Computed values

r2SCAN+rVV10 on rescaled r2SCAN geometries predicts that interstitial B in Ni2Si (Pnma) (under 1 bar each of B2H6 and H2, if no compound forms) (remark: not checked against measurements) has a log10 of the boron solubility (atoms per host atom) at 100 °C of -22.3, a log10 of the boron solubility (atoms per host atom) at 400 °C of -10.1 and a log10 of the boron solubility (atoms per host atom) at 800 °C of -4.3.